Relaxed structures from a DFT study of an Al vacancy near the interface of SiO2 on the polar faces of Al0.25Ga0.75N

They can include metastable forms and reference structures, such as a clean host or a free molecule. Learned potentials proposed many of the starting structures, and made any amorphous part.

A periodic cell (Al19Ga59H6N75O73Si33, charge +3), relaxed in HSE06:
265
Lattice="11.4786 0 0 -0.4415 11.4701 0 0.8757 -0.6175 24.9292" pbc="T T T"
N 2.315 8.788 0.448
N 8.503 7.092 0.49
N 4.58 11.013 0.567
N 9.411 4.109 0.717
N 3.297 5.679 0.726
N 0.17 6.399 0.708
N 5.403 7.869 0.668
N 6.241 4.838 0.787
N 10.8 9.479 0.836
N 1.876 0.382 0.865
N 7.23 1.887 0.89
N 1.059 3.367 0.851
N 10.396 1.16 0.96
N 4.156 2.654 0.975
N 7.751 10.249 0.991
Ga 10.302 7.648 1.224
Ga 7.192 8.368 1.234
Ga 4.089 9.247 1.207
Ga 6.713 0.091 1.266
Ga 3.729 0.814 1.305
Ga 11.172 4.659 1.329
Ga 8.031 5.345 1.258
Ga 1.926 6.994 1.255
Al 1.085 10.024 1.26
Al 9.57 10.84 1.261
Ga 9.01 2.364 1.438
Ga 2.808 3.938 1.421
Al 5.013 6.119 1.375
Al 0.624 1.641 1.458
Ga 5.916 3.129 1.555
N 10.277 7.69 3.216
N 7.161 8.409 3.23
N 4.118 9.175 3.201
N 1.124 9.957 3.195
N 9.505 10.778 3.239
N 6.757 0.046 3.285
N 3.738 0.828 3.275
N 0.653 1.629 3.326
N 11.177 4.661 3.288
N 8.041 5.413 3.265
N 5.019 6.171 3.29
N 1.976 6.979 3.255
Ga 7.695 10.238 3.275
N 8.962 2.361 3.406
N 2.83 3.965 3.366
N 5.95 3.131 3.494
Al 5.415 7.952 3.834
Ga 10.812 9.47 3.802
Ga 1.974 0.303 3.866
Ga 10.356 1.104 3.868
Ga 1.05 3.423 3.932
Ga 9.405 4.184 3.906
Al 6.329 4.93 3.93
Al 3.264 5.719 3.895
Ga 0.176 6.455 3.857
Ga 8.528 7.186 3.868
Al 2.399 8.725 3.868
Ga 7.223 1.757 4.01
Ga 4.126 2.61 3.95
Ga 4.558 10.97 3.96
N 1.916 0.343 5.823
N 10.354 1.144 5.83
N 6.335 4.939 5.841
N 3.224 5.735 5.808
N 0.173 6.458 5.843
N 8.528 7.254 5.843
N 5.397 7.993 5.768
N 2.393 8.686 5.806
N 10.798 9.499 5.777
N 4.441 10.935 5.832
N 4.12 2.63 5.904
N 1.005 3.464 5.873
N 9.457 4.226 5.866
N 7.228 1.72 6.074
Ga 3.733 0.793 6.442
Al 1.919 6.964 6.413
Al 4.125 9.27 6.425
Ga 1.136 10.02 6.438
Ga 0.685 1.665 6.463
Ga 9.108 2.451 6.486
Ga 5.848 3.184 6.541
Ga 2.787 3.948 6.46
Al 11.207 4.72 6.452
Ga 8.088 5.423 6.526
Ga 4.963 6.191 6.506
Ga 10.322 7.746 6.466
Ga 9.812 10.894 6.521
Ga 7.061 8.162 6.589
N 7.351 0.495 6.71
N 7.163 0.409 7.953
N 11.2 4.709 8.334
N 1.932 6.968 8.316
N 3.665 0.916 8.426
N 0.65 1.614 8.409
N 9.034 2.466 8.379
N 2.812 3.942 8.396
N 10.287 7.806 8.406
N 7.124 8.521 8.437
N 4.171 9.242 8.37
N 1.083 10.116 8.419
N 9.495 10.799 8.357
N 5.843 3.301 8.469
N 8.035 5.486 8.47
N 5.054 6.289 8.498
Ga 2.347 8.737 8.94
Ga 7.724 10.298 8.905
Ga 10.331 1.163 9.007
Ga 7.249 2.119 9.029
Al 4.103 2.708 8.969
Ga 9.455 4.244 9.042
Ga 0.135 6.49 8.958
Al 1.928 0.406 9.069
Ga 1.036 3.431 9.053
Ga 3.265 5.705 9.058
Ga 8.553 7.259 9.126
Ga 10.819 9.543 9.125
Ga 4.235 10.971 9.122
Al 6.31 5.019 9.167
Al 5.392 8.034 9.192
N 4.078 2.764 10.79
N 7.675 10.348 10.802
N 10.294 1.148 10.88
N 7.245 1.954 10.936
N 9.428 4.148 10.933
N 0.147 6.528 10.872
N 2.349 8.712 10.872
N 2.001 0.425 11.013
N 0.979 3.345 10.986
N 3.193 5.757 11.028
N 8.528 7.287 11.037
N 4.508 11.055 11.006
N 6.312 4.97 11.11
N 5.33 8.115 11.145
N 10.821 9.623 11.093
Al 1.862 6.979 11.246
Ga 6.792 0.148 11.469
Ga 3.801 1.071 11.594
Al 0.549 1.576 11.573
Al 9.025 2.412 11.556
Ga 5.801 3.125 11.595
Ga 11.191 4.709 11.553
Ga 7.205 8.587 11.644
Ga 1.181 10.093 11.63
Ga 9.417 10.872 11.574
Ga 2.733 3.928 11.67
Ga 8.155 5.449 11.686
Al 3.923 9.351 11.71
Ga 4.96 6.242 11.835
Ga 10.325 7.773 11.77
O 5.038 1.984 13.021
O 2.66 9.791 13.114
O 6.925 -0.054 13.223
O 11.702 0.966 13.167
O 9.306 2.165 13.233
H 2.792 3.791 13.187
O 11.395 5.212 13.267
H 10.523 7.897 13.286
O 8.717 5.3 13.372
O 7.551 8.972 13.381
O 4.964 6.063 13.639
O 9.067 11.081 13.655
Si 10.291 1.121 13.952
Si 7.484 10.446 14.005
Si 10.093 5.275 14.212
O 3.235 7.71 14.568
Si 5.177 2.289 14.655
O 6.362 3.418 14.747
Si 2.983 9.291 14.707
O 4.388 10.036 14.905
Si 4.099 6.377 14.972
O 3.705 2.737 15.132
O 10.162 4.008 15.194
O 2.966 5.239 15.225
O 10.086 6.577 15.194
O 5.583 1.013 15.529
O 10.607 1.473 15.483
O 6.91 10.508 15.514
O 1.137 3.237 15.683
Si 2.663 3.764 15.831
O 1.877 9.559 15.84
O 7.733 5.611 15.863
Si 5.361 10.922 15.853
Si 11.052 2.967 16.019
Si 7.095 4.103 16.049
O 4.989 6.62 16.334
Si 8.921 6.683 16.299
O 8.621 8.278 16.533
O 8.108 3.045 16.725
O 10.909 9.653 16.662
O 5.879 4.306 17.098
Si 0.95 9.394 17.19
O 4.895 10.579 17.343
O 2.948 3.807 17.392
Si 9.461 9.398 17.37
O 10.587 3.077 17.57
O 8.594 10.744 17.637
Si 5.546 5.788 17.658
O 9.428 6.177 17.747
O 1.074 7.931 17.917
Si 9.03 2.985 18.07
O 1.407 10.531 18.269
O 6.882 6.289 18.475
O 4.355 5.646 18.725
Si 3.104 4.613 18.762
Si 5.367 -0.46 18.906
O 8.84 1.602 18.854
Si 8.385 5.785 18.923
O 9.87 8.928 18.872
Si 8.458 0.05 18.961
O 1.797 5.535 19.008
O 4.478 0.883 19.117
O 8.536 4.174 19.068
O 6.89 -0.084 19.184
Si 1.362 7.066 19.284
Si 1.68 -0.378 19.795
O 3.385 3.426 19.808
O 4.441 9.719 19.78
O 2.099 1.169 19.996
O 2.586 7.805 20.034
Si 3.581 1.85 20.078
Si 9.937 9.855 20.205
O 8.864 6.51 20.282
O 11.544 6.93 20.27
O 8.662 10.824 20.277
O 11.197 10.851 20.254
Si 3.267 9.099 20.71
O 2.156 10.263 20.836
Si 10.147 7.144 21.037
O 9.974 8.731 21.358
O 4.351 1.892 21.502
O 5.811 -0.252 22.081
O 3.658 8.657 22.242
O 10.089 6.447 22.542
Si 5.246 1.152 22.591
O 5.372 4.178 23.247
O 6.176 8.587 23.152
O 11.479 4.243 23.319
O 1.577 7.27 23.255
O 6.435 1.914 23.406
O 10.158 1.889 23.405
O 2.759 4.639 23.365
O 7.387 6.206 23.388
O 1.536 0.816 23.495
O 8.79 4.123 23.451
O 4.651 6.583 23.535
Si 2.724 8.336 23.539
Ga 5.974 10.317 23.49
O 4.127 0.622 23.73
Ga 7.023 3.682 23.736
Ga 1.208 5.532 23.663
Si 8.953 6.648 23.664
O 8.732 8.258 23.688
O 2.014 9.81 23.71
O 7.726 10.836 23.715
Si 10.21 3.434 23.821
Si 4.205 5.04 23.845
Si 6.134 7.182 23.811
Ga 11.279 0.602 23.894
O 10.312 10.317 23.928
Si 2.721 -0.098 24.026
Si 8.82 9.776 24.111
H 11.675 8.904 24.743
H 8.069 1.286 24.795
H 1.969 2.742 24.756
H 5.166 2.082 24.893

A periodic cell (Al19Ga59H6N75O73Si33, charge +2, net moment 1 μB), relaxed in HSE06:
265
Lattice="11.4786 0 0 -0.4415 11.4701 0 0.8757 -0.6175 24.9292" pbc="T T T"
N 2.296 8.789 0.444
N 8.489 7.091 0.49
N 4.568 11.011 0.571
N 9.393 4.102 0.721
N 3.282 5.677 0.724
N 0.153 6.397 0.71
N 5.392 7.864 0.668
N 6.228 4.831 0.788
N 10.777 9.482 0.837
N 1.856 0.378 0.862
N 7.213 1.878 0.892
N 1.039 3.363 0.851
N 10.371 1.151 0.961
N 4.14 2.653 0.973
N 7.737 10.251 0.978
Ga 10.286 7.647 1.232
Ga 7.181 8.372 1.238
Ga 4.073 9.242 1.209
Ga 6.701 0.084 1.288
Ga 3.711 0.813 1.307
Ga 11.152 4.655 1.339
Ga 8.017 5.342 1.268
Ga 1.91 6.991 1.26
Al 1.065 10.021 1.268
Al 9.545 10.835 1.29
Ga 2.789 3.934 1.423
Al 5 6.113 1.379
Al 0.601 1.636 1.46
Ga 8.987 2.357 1.457
Ga 5.902 3.12 1.565
N 10.26 7.686 3.219
N 7.147 8.404 3.228
N 4.099 9.165 3.196
N 1.102 9.952 3.195
N 6.737 0.037 3.297
N 3.715 0.827 3.268
N 0.627 1.625 3.323
N 11.154 4.654 3.292
N 8.026 5.405 3.268
N 5.005 6.162 3.289
N 1.957 6.973 3.252
Ga 7.672 10.231 3.312
N 9.479 10.774 3.25
N 8.932 2.349 3.418
N 2.809 3.963 3.362
N 5.935 3.119 3.496
Al 5.4 7.944 3.837
Ga 10.791 9.466 3.82
Ga 1.951 0.302 3.87
Ga 10.334 1.102 3.891
Ga 1.031 3.417 3.939
Ga 9.384 4.17 3.929
Al 6.315 4.917 3.942
Al 3.248 5.715 3.899
Ga 0.158 6.448 3.868
Ga 8.512 7.177 3.88
Al 2.379 8.719 3.872
Ga 4.108 2.609 3.954
Ga 4.528 10.964 3.962
Ga 7.195 1.739 4.067
N 1.883 0.343 5.814
N 10.329 1.14 5.84
N 6.324 4.918 5.845
N 3.213 5.735 5.806
N 0.157 6.449 5.849
N 8.511 7.248 5.848
N 5.393 7.987 5.76
N 2.367 8.678 5.797
N 10.761 9.503 5.785
N 4.377 10.925 5.819
N 4.098 2.635 5.894
N 0.989 3.459 5.874
N 9.437 4.204 5.88
N 7.201 1.681 6.127
Ga 3.696 0.804 6.44
Al 1.906 6.961 6.423
Al 4.108 9.255 6.421
Ga 1.11 10.02 6.436
Ga 0.656 1.66 6.474
Ga 9.038 2.411 6.505
Ga 2.774 3.947 6.461
Al 11.185 4.706 6.462
Ga 8.076 5.411 6.537
Ga 4.962 6.179 6.507
Ga 10.305 7.742 6.474
Ga 9.747 10.894 6.538
Ga 5.845 3.142 6.55
Ga 7.052 8.174 6.602
N 7.273 0.397 6.764
N 6.91 0.307 8.138
N 11.201 4.705 8.342
N 1.94 6.985 8.321
N 4.197 9.256 8.34
N 3.676 0.927 8.406
N 0.662 1.606 8.414
N 9.027 2.448 8.4
N 2.814 3.95 8.392
N 10.289 7.803 8.41
N 7.139 8.531 8.445
N 1.078 10.114 8.404
N 9.48 10.802 8.377
N 5.86 3.285 8.475
N 8.04 5.485 8.477
N 5.065 6.284 8.491
Ga 2.394 8.783 8.917
Ga 7.687 10.349 8.931
Ga 4.569 11.092 8.88
Al 1.973 0.391 9.045
Ga 10.338 1.161 9.014
Ga 7.248 2.049 9.045
Al 4.111 2.709 8.952
Ga 9.45 4.227 9.046
Ga 3.274 5.712 9.048
Ga 0.143 6.493 8.957
Ga 1.044 3.423 9.053
Ga 8.552 7.265 9.13
Ga 10.819 9.547 9.118
Al 6.318 5.003 9.165
Al 5.401 8.044 9.17
N 4.092 2.768 10.779
N 2.373 8.724 10.846
N 7.7 10.343 10.836
N 10.313 1.149 10.89
N 9.446 4.151 10.942
N 0.167 6.53 10.873
N 4.572 11.069 10.898
N 2.012 0.418 10.989
N 7.269 1.963 10.963
N 0.997 3.343 10.989
N 3.211 5.76 11.019
N 8.544 7.285 11.043
N 6.323 4.973 11.11
N 5.353 8.118 11.127
N 10.841 9.619 11.09
Al 1.888 6.993 11.208
Ga 6.805 0.154 11.481
Ga 3.829 1.03 11.468
Ga 11.211 4.711 11.549
Al 0.571 1.569 11.568
Al 9.041 2.414 11.563
Ga 5.818 3.122 11.598
Ga 7.223 8.591 11.649
Al 3.963 9.392 11.619
Ga 1.204 10.091 11.605
Ga 9.436 10.868 11.567
Ga 2.756 3.925 11.664
Ga 8.166 5.448 11.686
Ga 4.975 6.254 11.82
Ga 10.343 7.773 11.764
O 5.08 2.009 13.019
O 2.703 9.801 13.087
O 6.928 -0.065 13.238
O 11.726 0.963 13.169
O 9.333 2.172 13.242
H 2.812 3.821 13.183
O 11.401 5.203 13.27
H 10.539 7.895 13.281
O 8.719 5.299 13.382
O 7.562 8.962 13.399
O 4.979 6.084 13.632
O 9.082 11.082 13.669
Si 10.314 1.117 13.95
Si 7.499 10.442 14.009
Si 10.1 5.275 14.209
Si 5.203 2.301 14.641
O 3.252 7.724 14.589
Si 3.004 9.308 14.68
O 6.382 3.436 14.761
O 4.398 10.056 14.919
Si 4.119 6.391 14.965
O 3.731 2.746 15.135
O 10.175 4.019 15.21
O 2.988 5.25 15.226
O 10.098 6.58 15.193
O 5.61 1.031 15.534
O 10.634 1.477 15.482
O 6.93 10.511 15.524
O 1.157 3.247 15.683
Si 2.686 3.772 15.822
O 1.881 9.572 15.812
O 7.748 5.617 15.881
Si 5.382 10.939 15.851
Si 11.072 2.971 16.016
Si 7.113 4.107 16.061
O 5.014 6.619 16.333
Si 8.939 6.689 16.299
O 8.636 8.285 16.535
O 8.128 3.047 16.734
O 10.919 9.666 16.662
O 5.905 4.307 17.121
Si 0.969 9.403 17.167
O 4.925 10.597 17.348
O 2.965 3.817 17.388
Si 9.473 9.405 17.37
O 10.611 3.074 17.573
O 8.608 10.752 17.645
Si 5.565 5.795 17.658
O 9.448 6.19 17.751
O 1.085 7.941 17.905
Si 9.055 2.99 18.073
O 1.431 10.537 18.251
O 6.899 6.298 18.483
O 4.37 5.658 18.725
Si 3.121 4.624 18.755
Si 5.386 -0.451 18.909
O 8.86 1.61 18.865
Si 8.403 5.793 18.923
O 9.878 8.929 18.87
Si 8.475 0.058 18.97
O 1.813 5.546 19
O 4.495 0.892 19.119
O 8.563 4.183 19.07
O 6.908 -0.074 19.205
Si 1.372 7.077 19.273
Si 1.697 -0.37 19.774
O 3.4 3.436 19.804
O 4.456 9.725 19.78
O 2.108 1.18 19.971
O 2.592 7.822 20.023
Si 3.59 1.859 20.071
Si 9.955 9.857 20.202
O 11.214 10.854 20.231
O 8.878 6.517 20.285
O 11.556 6.931 20.264
O 8.683 10.828 20.284
Si 3.276 9.109 20.707
O 2.172 10.281 20.824
Si 10.162 7.147 21.041
O 9.999 8.736 21.356
O 4.345 1.893 21.502
O 5.79 -0.261 22.09
O 3.647 8.655 22.24
O 10.089 6.449 22.545
Si 5.231 1.148 22.596
O 5.359 4.174 23.25
O 1.567 7.267 23.248
O 6.163 8.587 23.155
O 11.464 4.241 23.325
O 6.423 1.909 23.404
O 10.148 1.888 23.4
O 8.777 4.116 23.447
O 2.747 4.642 23.361
O 7.38 6.208 23.385
O 1.516 0.818 23.498
O 4.645 6.578 23.532
Si 2.708 8.338 23.537
Ga 5.967 10.317 23.502
O 4.105 0.626 23.729
Ga 7.01 3.676 23.745
Ga 1.194 5.531 23.671
Si 8.946 6.653 23.664
O 8.724 8.26 23.676
O 1.998 9.813 23.695
O 7.719 10.837 23.697
Si 10.195 3.43 23.827
Si 4.193 5.038 23.848
Si 6.126 7.18 23.814
Ga 11.258 0.597 23.901
O 10.302 10.314 23.893
Si 2.701 -0.098 24.026
Si 8.812 9.779 24.103
H 11.645 8.915 24.744
H 8.054 1.271 24.797
H 1.945 2.738 24.756
H 5.151 2.083 24.892

A periodic cell (Al19Ga59H6N75O73Si33, charge +1), relaxed in HSE06:
265
Lattice="11.4786 0 0 -0.4415 11.4701 0 0.8757 -0.6175 24.9292" pbc="T T T"
N 2.306 8.826 0.447
N 8.5 7.161 0.485
N 4.628 11.051 0.594
N 9.408 4.149 0.689
N 6.244 4.885 0.747
N 3.298 5.709 0.723
N 0.165 6.435 0.709
N 5.425 7.919 0.681
N 10.767 9.547 0.842
N 1.884 0.406 0.868
N 10.382 1.13 0.927
N 7.228 1.894 0.882
N 4.135 2.692 0.948
N 1.04 3.387 0.853
N 7.789 10.307 0.863
Ga 8.033 5.396 1.245
Ga 10.298 7.7 1.227
Ga 4.096 9.282 1.197
Ga 6.797 0.071 1.332
Ga 3.745 0.846 1.288
Ga 11.16 4.691 1.336
Ga 1.924 7.023 1.262
Ga 7.222 8.488 1.286
Al 1.062 10.055 1.271
Ga 9.023 2.385 1.395
Ga 2.79 3.969 1.424
Al 5.022 6.164 1.371
Al 9.507 10.848 1.411
Al 0.6 1.649 1.453
Ga 5.907 3.167 1.491
N 8.041 5.439 3.243
N 10.279 7.716 3.213
N 7.163 8.463 3.238
N 4.113 9.211 3.203
N 1.115 9.979 3.197
N 6.782 0.072 3.322
N 3.73 0.859 3.269
N 0.635 1.642 3.321
N 8.985 2.397 3.343
N 11.176 4.686 3.286
N 5.011 6.211 3.278
N 1.976 7.007 3.254
N 9.469 10.793 3.289
N 5.912 3.199 3.408
N 2.813 3.994 3.362
Ga 10.798 9.495 3.849
Ga 7.684 10.252 3.836
Ga 1.958 0.325 3.862
Ga 10.335 1.118 3.911
Ga 7.216 1.858 3.918
Ga 4.125 2.653 3.934
Ga 1.036 3.435 3.94
Ga 9.4 4.205 3.916
Al 6.325 4.972 3.912
Al 3.265 5.746 3.902
Ga 0.17 6.478 3.867
Ga 8.521 7.211 3.884
Al 5.428 7.98 3.851
Al 2.39 8.75 3.871
Ga 4.568 11.008 3.853
N 1.935 0.343 5.818
N 7.27 2.123 5.828
N 6.327 4.994 5.816
N 3.236 5.757 5.811
N 0.191 6.454 5.846
N 8.537 7.231 5.845
N 5.419 8.023 5.777
N 2.401 8.722 5.807
N 10.808 9.505 5.805
N 7.85 10.086 5.768
N 4.316 10.927 5.789
N 10.334 1.114 5.858
N 4.114 2.661 5.885
N 1 3.447 5.877
N 9.464 4.23 5.869
Al 1.923 6.973 6.42
Ga 3.665 0.891 6.502
Ga 0.628 1.632 6.474
Ga 9.06 2.423 6.48
Ga 5.851 3.244 6.516
Ga 2.775 3.97 6.458
Al 11.2 4.709 6.452
Ga 8.09 5.454 6.518
Ga 5.004 6.247 6.505
Ga 10.315 7.744 6.458
Ga 7.163 8.442 6.52
Al 4.123 9.182 6.477
Ga 1.079 10.03 6.457
Ga 9.512 10.795 6.464
N 11.193 4.674 8.337
N 1.936 6.964 8.322
N 3.673 0.896 8.441
N 0.654 1.581 8.418
N 8.995 2.391 8.385
N 2.815 3.924 8.393
N 10.284 7.778 8.407
N 4.183 9.231 8.375
N 1.08 10.1 8.424
N 9.46 10.773 8.386
N 5.861 3.244 8.454
N 8.04 5.443 8.471
N 5.062 6.255 8.499
N 7.138 8.476 8.467
N 6.77 0.121 8.659
Ga 0.127 6.469 8.944
Ga 2.377 8.756 8.932
Ga 10.321 1.105 8.994
Ga 7.229 1.983 9.048
Al 4.114 2.687 8.964
Ga 1.037 3.396 9.043
Ga 9.433 4.18 9.027
Ga 3.277 5.69 9.04
Ga 7.711 10.247 9.007
Al 1.954 0.375 9.065
Ga 8.53 7.233 9.113
Ga 10.797 9.537 9.093
Ga 4.507 11.031 9.058
Al 6.322 4.971 9.151
Al 5.425 8.009 9.173
N 4.089 2.734 10.791
N 10.304 1.12 10.887
N 9.439 4.111 10.931
N 0.159 6.494 10.864
N 2.362 8.69 10.861
N 7.707 10.292 10.921
N 2 0.395 11.01
N 7.259 1.935 10.99
N 0.993 3.314 10.985
N 3.205 5.729 11.019
N 8.54 7.247 11.047
N 4.522 11.027 11.035
N 6.316 4.941 11.105
N 10.837 9.588 11.085
Al 1.876 6.957 11.196
N 5.345 8.085 11.152
Ga 6.798 0.118 11.516
Ga 3.807 1.016 11.541
Ga 11.201 4.679 11.531
Al 0.554 1.544 11.567
Al 9.034 2.379 11.566
Ga 5.816 3.095 11.599
Ga 1.187 10.058 11.597
Ga 9.445 10.839 11.575
Ga 2.746 3.9 11.659
Ga 8.165 5.412 11.672
Ga 10.338 7.743 11.747
Ga 7.221 8.541 11.691
Al 3.939 9.335 11.677
Ga 4.971 6.221 11.813
O 5.057 1.983 13.037
O 2.67 9.739 13.114
O 11.717 0.938 13.174
O 9.328 2.138 13.25
H 2.799 3.787 13.18
O 6.945 -0.061 13.281
O 11.385 5.161 13.26
H 10.542 7.857 13.265
O 8.701 5.249 13.378
O 7.533 8.928 13.448
O 4.973 6.049 13.633
O 9.085 11.046 13.716
Si 10.307 1.085 13.961
Si 7.497 10.417 14.038
Si 10.085 5.239 14.197
O 3.264 7.696 14.626
Si 5.194 2.273 14.654
Si 2.997 9.275 14.696
O 6.372 3.409 14.774
O 4.385 10.043 14.915
Si 4.128 6.357 14.972
O 3.722 2.715 15.148
O 10.169 3.998 15.218
O 2.991 5.224 15.238
O 10.085 6.551 15.178
O 10.636 1.456 15.491
O 5.601 1.011 15.556
O 6.915 10.482 15.553
O 1.154 3.23 15.693
Si 2.683 3.748 15.831
O 1.878 9.546 15.825
O 7.744 5.587 15.886
Si 5.368 10.915 15.859
Si 11.069 2.95 16.018
Si 7.114 4.075 16.068
O 5.029 6.579 16.337
Si 8.936 6.662 16.292
O 8.633 8.258 16.529
O 10.915 9.643 16.649
O 8.132 3.015 16.736
O 5.916 4.271 17.142
Si 0.96 9.386 17.171
O 2.972 3.789 17.395
Si 9.47 9.383 17.357
O 4.889 10.57 17.35
O 10.614 3.054 17.577
O 8.609 10.733 17.631
Si 5.577 5.763 17.667
O 9.452 6.164 17.743
O 1.077 7.929 17.914
Si 9.059 2.963 18.076
O 1.421 10.53 18.241
O 6.908 6.274 18.489
O 4.38 5.633 18.732
Si 3.124 4.606 18.757
Si 5.373 -0.463 18.907
O 8.867 1.583 18.866
Si 8.415 5.77 18.923
O 9.879 8.91 18.854
Si 8.471 0.032 18.958
O 1.819 5.533 18.984
O 4.492 0.885 19.119
O 8.567 4.158 19.068
O 6.9 -0.085 19.172
Si 1.377 7.059 19.276
Si 1.683 -0.38 19.766
O 3.391 3.424 19.812
O 4.448 9.722 19.788
O 2.104 1.166 19.969
O 2.602 7.803 20.017
Si 3.585 1.846 20.078
Si 9.952 9.839 20.188
O 11.193 10.86 20.199
O 8.896 6.49 20.282
O 11.569 6.894 20.267
O 8.663 10.789 20.268
Si 3.268 9.098 20.711
O 2.146 10.255 20.809
Si 10.176 7.124 21.045
O 10.026 8.714 21.326
O 4.338 1.885 21.504
O 5.808 -0.249 22.089
O 3.644 8.657 22.237
Si 5.251 1.158 22.593
O 10.097 6.457 22.554
O 5.364 4.199 23.23
O 6.152 8.629 23.167
O 11.485 4.276 23.292
O 1.568 7.301 23.253
O 6.437 1.941 23.381
O 10.206 1.912 23.392
O 8.79 4.105 23.397
O 2.765 4.689 23.356
O 7.402 6.245 23.394
O 1.559 0.866 23.507
O 4.678 6.609 23.547
Si 2.711 8.368 23.547
Ga 6.029 10.367 23.515
O 8.212 -0.573 23.606
O 8.73 8.316 23.592
O 4.142 0.635 23.739
Ga 7.026 3.716 23.715
Ga 1.204 5.562 23.676
Si 8.959 6.728 23.671
O 2.017 9.849 23.689
O 10.345 10.336 23.659
Si 10.217 3.457 23.798
Si 4.213 5.073 23.848
Si 6.154 7.224 23.833
Ga 11.291 0.586 23.869
Si 2.727 -0.068 24.035
Si 8.871 9.84 24.018
H 8.064 1.246 24.787
H 1.945 2.753 24.759
H 11.595 9.021 24.751
H 5.109 2.12 24.864
